First-principles data

At the rev-vdW-DF2 level, Ba4HfZr3S12 [P-1] (remark: doubtful: it includes the strain energy of another functional's geometry) shows an E<sub>mix</sub> (ref. BaZrS<sub>3</sub> and BaHfS<sub>3</sub>, both Pnma) of -0.089 meV per atom.